{"compound": "diamond cubic Si", "method": "r2SCAN meta-GGA", "highest phonon frequency ω_max [cm^-1]": 518, "⟨ωph⟩ [cm^-1]": 337, "Debye temperature from the mean phonon frequency [K]": 646, "largest phonon DOS gap [cm^-1]": 0, "zero-point vibrational energy [meV atom⁻¹]": 62.6, "gravimetric heat capacity at constant volume (298 K) [kJ/(kg K)]": 0.702, "experimental value": "Debye temperature = 640 K (diamond, 300 K)"}
{"compound": "FeSi4P4", "space_group": "P1", "method": "r2SCAN meta-GGA", "highest phonon frequency ω_max [cm^-1]": 530, "highest zone-center longitudinal optical phonon frequency [cm^-1]": 530, "⟨ωph⟩ [cm^-1]": 334, "Debye temperature from the mean phonon frequency [K]": 641, "largest phonon DOS gap [cm^-1]": 0, "zero-point vibrational energy [meV atom⁻¹]": 62.1}
{"compound": "Ba3MnS5", "space_group": "#140", "method": "r²SCAN+rVV10", "remark": "may be too low, without LO-TO splitting", "highest phonon frequency ω_max [cm^-1]": 462}
{"compound": "SrNiPuO6", "space_group": "#15", "method": "r²SCAN+U", "highest phonon frequency ω_max [cm^-1]": 697, "⟨ωph⟩ [cm^-1]": 328, "Debye temperature from the mean phonon frequency [K]": 630, "largest phonon DOS gap [cm^-1]": 7, "zero-point vibrational energy [meV atom⁻¹]": 61.1, "gravimetric heat capacity at constant volume (298 K) [kJ/(kg K)]": 0.365}
{"compound": "Cs4Co3F10", "space_group": "#2", "method": "r²SCAN+U", "highest phonon frequency ω_max [cm^-1]": 484, "⟨ωph⟩ [cm^-1]": 195, "Debye temperature from the mean phonon frequency [K]": 373, "largest phonon DOS gap [cm^-1]": 17, "zero-point vibrational energy [meV atom⁻¹]": 36.2, "gravimetric heat capacity at constant volume (298 K) [kJ/(kg K)]": 0.429}
{"compound": "Ga2TeSeS", "space_group": "#9", "method": "r²SCAN+rVV10", "highest phonon frequency ω_max [cm^-1]": 405, "highest zone-center longitudinal optical phonon frequency [cm^-1]": 405, "⟨ωph⟩ [cm^-1]": 168, "Debye temperature from the mean phonon frequency [K]": 323, "largest phonon DOS gap [cm^-1]": 113, "zero-point vibrational energy [meV atom⁻¹]": 31.3}
{"compound": "zinc-blende CdO", "method": "r2SCAN meta-GGA", "remark": "may be too low, without LO-TO splitting", "highest phonon frequency ω_max [cm^-1]": 486}
{"compound": "orthorhombic CaBr2", "method": "r²SCAN+rVV10", "highest phonon frequency ω_max [cm^-1]": 262, "highest zone-center longitudinal optical phonon frequency [cm^-1]": 262, "⟨ωph⟩ [cm^-1]": 119, "Debye temperature from the mean phonon frequency [K]": 228, "largest phonon DOS gap [cm^-1]": 16, "zero-point vibrational energy [meV atom⁻¹]": 22.1}
{"compound": "Cd(CH4N2S)2(SCN)2·2H2O", "space_group": "#2", "method": "r²SCAN+rVV10", "highest phonon frequency ω_max [cm^-1]": 3583, "highest zone-center longitudinal optical phonon frequency [cm^-1]": 3571, "⟨ωph⟩ [cm^-1]": 1000, "Debye temperature from the mean phonon frequency [K]": 1918, "largest phonon DOS gap [cm^-1]": 1232, "zero-point vibrational energy [meV atom⁻¹]": 185.9}
{"compound": "Yb2AlSi2", "space_group": "#127", "method": "r2SCAN meta-GGA", "highest phonon frequency ω_max [cm^-1]": 407, "⟨ωph⟩ [cm^-1]": 189, "Debye temperature from the mean phonon frequency [K]": 363, "largest phonon DOS gap [cm^-1]": 97, "zero-point vibrational energy [meV atom⁻¹]": 35.2, "gravimetric heat capacity at constant volume (298 K) [kJ/(kg K)]": 0.268}
{"compound": "Ba2LaFeO6", "space_group": "#225", "method": "r²SCAN+U", "highest phonon frequency ω_max [cm^-1]": 679, "⟨ωph⟩ [cm^-1]": 275, "Debye temperature from the mean phonon frequency [K]": 527, "largest phonon DOS gap [cm^-1]": 79, "zero-point vibrational energy [meV atom⁻¹]": 51.1, "gravimetric heat capacity at constant volume (298 K) [kJ/(kg K)]": 0.370}
{"compound": "SrCuScSe3", "space_group": "#63", "method": "r2SCAN meta-GGA", "highest phonon frequency ω_max [cm^-1]": 270, "highest zone-center longitudinal optical phonon frequency [cm^-1]": 270, "⟨ωph⟩ [cm^-1]": 138, "Debye temperature from the mean phonon frequency [K]": 266, "largest phonon DOS gap [cm^-1]": 0, "zero-point vibrational energy [meV atom⁻¹]": 25.8}
{"compound": "Cu2HgSnSe2S2", "space_group": "#5", "method": "r2SCAN meta-GGA", "remark": "may be too low, without LO-TO splitting", "highest phonon frequency ω_max [cm^-1]": 328}
{"compound": "Sr3Ga2O6", "space_group": "#139", "method": "r2SCAN meta-GGA", "highest phonon frequency ω_max [cm^-1]": 695, "highest zone-center longitudinal optical phonon frequency [cm^-1]": 695, "⟨ωph⟩ [cm^-1]": 290, "Debye temperature from the mean phonon frequency [K]": 557, "largest phonon DOS gap [cm^-1]": 0, "zero-point vibrational energy [meV atom⁻¹]": 54.0}
{"compound": "orthorhombic SiS2", "method": "r²SCAN+rVV10", "highest phonon frequency ω_max [cm^-1]": 637, "⟨ωph⟩ [cm^-1]": 304, "Debye temperature from the mean phonon frequency [K]": 583, "largest phonon DOS gap [cm^-1]": 27, "zero-point vibrational energy [meV atom⁻¹]": 56.5, "gravimetric heat capacity at constant volume (298 K) [kJ/(kg K)]": 0.655}
{"compound": "CaSe2O5", "space_group": "#60", "method": "r2SCAN meta-GGA", "highest phonon frequency ω_max [cm^-1]": 914, "highest zone-center longitudinal optical phonon frequency [cm^-1]": 914, "⟨ωph⟩ [cm^-1]": 345, "Debye temperature from the mean phonon frequency [K]": 662, "largest phonon DOS gap [cm^-1]": 169, "zero-point vibrational energy [meV atom⁻¹]": 64.2}
{"compound": "Y2Zr2O7", "space_group": "#12", "method": "r2SCAN meta-GGA", "highest phonon frequency ω_max [cm^-1]": 909, "highest zone-center longitudinal optical phonon frequency [cm^-1]": 909, "⟨ωph⟩ [cm^-1]": 336, "Debye temperature from the mean phonon frequency [K]": 644, "largest phonon DOS gap [cm^-1]": 68, "zero-point vibrational energy [meV atom⁻¹]": 62.5}
{"compound": "TaCl4F", "space_group": "#82", "method": "r²SCAN+rVV10", "highest phonon frequency ω_max [cm^-1]": 558, "highest zone-center longitudinal optical phonon frequency [cm^-1]": 546, "⟨ωph⟩ [cm^-1]": 203, "Debye temperature from the mean phonon frequency [K]": 388, "largest phonon DOS gap [cm^-1]": 75, "zero-point vibrational energy [meV atom⁻¹]": 37.7}
{"compound": "HoCo3B2", "space_group": "P6/mmm", "method": "r2SCAN meta-GGA", "highest phonon frequency ω_max [cm^-1]": 654, "⟨ωph⟩ [cm^-1]": 310, "Debye temperature from the mean phonon frequency [K]": 594, "largest phonon DOS gap [cm^-1]": 40, "zero-point vibrational energy [meV atom⁻¹]": 57.6, "gravimetric heat capacity at constant volume (298 K) [kJ/(kg K)]": 0.334}
{"compound": "V3O2F5", "space_group": "#71", "method": "r²SCAN+U", "highest phonon frequency ω_max [cm^-1]": 742, "highest zone-center longitudinal optical phonon frequency [cm^-1]": 738, "⟨ωph⟩ [cm^-1]": 344, "Debye temperature from the mean phonon frequency [K]": 660, "largest phonon DOS gap [cm^-1]": 0, "zero-point vibrational energy [meV atom⁻¹]": 63.9}
{"compound": "PtTe2F", "space_group": "#12", "method": "r²SCAN+rVV10", "highest phonon frequency ω_max [cm^-1]": 420, "highest zone-center longitudinal optical phonon frequency [cm^-1]": 420, "⟨ωph⟩ [cm^-1]": 150, "Debye temperature from the mean phonon frequency [K]": 288, "largest phonon DOS gap [cm^-1]": 139, "zero-point vibrational energy [meV atom⁻¹]": 27.9}
{"compound": "Mg2MnSnO6", "space_group": "#146", "method": "r²SCAN+U", "highest phonon frequency ω_max [cm^-1]": 734, "highest zone-center longitudinal optical phonon frequency [cm^-1]": 717, "⟨ωph⟩ [cm^-1]": 402, "Debye temperature from the mean phonon frequency [K]": 771, "largest phonon DOS gap [cm^-1]": 36, "zero-point vibrational energy [meV atom⁻¹]": 74.7}
{"compound": "CuZnCoF6", "space_group": "#15", "method": "r²SCAN+U", "highest phonon frequency ω_max [cm^-1]": 523, "highest zone-center longitudinal optical phonon frequency [cm^-1]": 523, "⟨ωph⟩ [cm^-1]": 264, "Debye temperature from the mean phonon frequency [K]": 506, "largest phonon DOS gap [cm^-1]": 0, "zero-point vibrational energy [meV atom⁻¹]": 49.0}
{"compound": "CuAl5Se8", "space_group": "#111", "method": "r2SCAN meta-GGA", "highest phonon frequency ω_max [cm^-1]": 426, "highest zone-center longitudinal optical phonon frequency [cm^-1]": 426, "⟨ωph⟩ [cm^-1]": 203, "Debye temperature from the mean phonon frequency [K]": 390, "largest phonon DOS gap [cm^-1]": 65, "zero-point vibrational energy [meV atom⁻¹]": 37.8}
{"compound": "Mn2VS6", "space_group": "#12", "method": "r²SCAN+rVV10", "highest phonon frequency ω_max [cm^-1]": 398, "⟨ωph⟩ [cm^-1]": 243, "Debye temperature from the mean phonon frequency [K]": 465, "largest phonon DOS gap [cm^-1]": 0, "zero-point vibrational energy [meV atom⁻¹]": 45.1, "gravimetric heat capacity at constant volume (298 K) [kJ/(kg K)]": 0.561}
{"compound": "TaVO4", "space_group": "#13", "method": "r²SCAN+U", "highest phonon frequency ω_max [cm^-1]": 839, "⟨ωph⟩ [cm^-1]": 386, "Debye temperature from the mean phonon frequency [K]": 740, "largest phonon DOS gap [cm^-1]": 0, "zero-point vibrational energy [meV atom⁻¹]": 71.7, "gravimetric heat capacity at constant volume (298 K) [kJ/(kg K)]": 0.375}
{"compound": "ScWMoO6", "space_group": "#163", "method": "r²SCAN+U", "highest phonon frequency ω_max [cm^-1]": 810, "⟨ωph⟩ [cm^-1]": 384, "Debye temperature from the mean phonon frequency [K]": 737, "largest phonon DOS gap [cm^-1]": 64, "zero-point vibrational energy [meV atom⁻¹]": 71.4, "gravimetric heat capacity at constant volume (298 K) [kJ/(kg K)]": 0.395}
{"compound": "sulvanite (Cu3VS4)", "method": "r2SCAN meta-GGA", "highest phonon frequency ω_max [cm^-1]": 461, "highest zone-center longitudinal optical phonon frequency [cm^-1]": 459, "⟨ωph⟩ [cm^-1]": 236, "Debye temperature from the mean phonon frequency [K]": 453, "largest phonon DOS gap [cm^-1]": 83, "zero-point vibrational energy [meV atom⁻¹]": 43.9}
{"compound": "YCrGeO5", "space_group": "Pbam", "method": "r²SCAN+U", "highest phonon frequency ω_max [cm^-1]": 872, "highest zone-center longitudinal optical phonon frequency [cm^-1]": 870, "⟨ωph⟩ [cm^-1]": 401, "Debye temperature from the mean phonon frequency [K]": 769, "largest phonon DOS gap [cm^-1]": 76, "zero-point vibrational energy [meV atom⁻¹]": 74.5}
{"compound": "InAl2N3", "space_group": "Cmc21", "method": "r2SCAN meta-GGA", "highest phonon frequency ω_max [cm^-1]": 845, "highest zone-center longitudinal optical phonon frequency [cm^-1]": 845, "⟨ωph⟩ [cm^-1]": 463, "Debye temperature from the mean phonon frequency [K]": 889, "largest phonon DOS gap [cm^-1]": 37, "zero-point vibrational energy [meV atom⁻¹]": 86.2}
{"compound": "Ba2CdB6O12", "space_group": "#148", "method": "r2SCAN meta-GGA", "highest phonon frequency ω_max [cm^-1]": 1537, "⟨ωph⟩ [cm^-1]": 569, "Debye temperature from the mean phonon frequency [K]": 1092, "largest phonon DOS gap [cm^-1]": 183, "zero-point vibrational energy [meV atom⁻¹]": 105.8, "gravimetric heat capacity at constant volume (298 K) [kJ/(kg K)]": 0.490}
{"compound": "K3Nb(O2)4", "space_group": "#121", "method": "r2SCAN meta-GGA", "highest phonon frequency ω_max [cm^-1]": 911}